Calculated properties

Calculations on Pd12In3Pb (Im-3m) with LDA (remark: doubtful) yield a density of states within about 0.4 eV of the Fermi level of 0.601 states/eV per atom.

Calculations on the (100) surface of orthorhombic TiNiSi (Pnma) (6.2 Å film) with LDA (remark: doubtful: it includes the strain energy of another functional's geometry) yield a surface energy of 3.12 J/m².

With r²SCAN, we obtain for the (001) surface plane of C49 HfSi2 (5.5 Å thick) a density of states within about 0.2 eV of the Fermi level of 0.406 states/eV per atom.

Experiment gives InAs (zincblende, F-43m) a work function of 4.55 eV. Calculations on the (001) surface plane of rock-salt InAs (11.5 Å thick) with LDA yield a work function of 4.79 eV.

Experiment gives bulk Ga2O3 (β, C2/m) an optical gap of 4.7 eV (single crystal, (100) face, UV transmission). With HSE06@PBE, we obtain for the (100) surface plane of beta-Ga2O3 (6.0 Å thick) a calculated band gap of 3.95 eV.

With PBE+D3(BJ), we obtain for a substitutional Te impurity at the Br site (next to 2 Cd) in orthorhombic CdMgBr2I2 (Pmm2) (25% Te substitution) a lattice constant a of 4.177 Å, a lattice constant b of 4.307 Å, a lattice constant c of 12.09 Å, a mean distance from the doped site to its 2 nearest neighbours of 2.771 Å and a change in volume per atom of 1.341 %.

With LDA, we obtain for a neutral I vacancy in tetragonal Li2HgI4 (lithium mercury iodide) (P-42m) (28 atoms per supercell, pure elements as reference) (remark: doubtful: it includes the strain energy of another functional's geometry) a defect formation energy of 3.08 eV.

With PBEsol, we obtain for triclinic InAl3Ga2N6 (indium aluminum gallium nitride) (P1) a density of 5.038 g/cm³, a mean distance to the nearest neighbour of 1.919 Å, a lattice constant a of 5.548 Å, a lattice constant b of 5.548 Å, a lattice constant c of 6.089 Å and a mean distance from Ga to its 4 nearest neighbours of 1.957 Å.

Calculations on a neutral Li interstitial in orthorhombic Li3AsO4 (Pmn21) (calculated in a cell of 32 atoms) with r²SCAN yield a largest shift of a host atom of 0.343 Å.

With PBE, we obtain for a substitutional C impurity at the N site (site 6 of 6) in monoclinic Sc3YAl2N6 (scandium yttrium aluminum nitride) (Cm) (16.7% C substitution) a calculated widest gap near the Fermi level of 1.415 eV and a calculated gap between filled and empty levels of 0.000 eV.

Calculations on a neutral Sn vacancy in Nb6PbSn (Pm-3) (32-atom cell) with PBE yield a mean outward shift of the defect site's first shell of neighbours of -0.042 Å and a largest shift of a host atom of 0.043 Å.

With r2SCAN+D3(BJ), we obtain for a neutral Ga vacancy (site 3 of 3) in trigonal In2Ga3AlP6 (indium gallium aluminum phosphide) (P3m1) (36 atoms per supercell, pure elements as reference) (remark: doubtful: it includes the strain energy of another functional's geometry) a defect formation energy of 4.97 eV.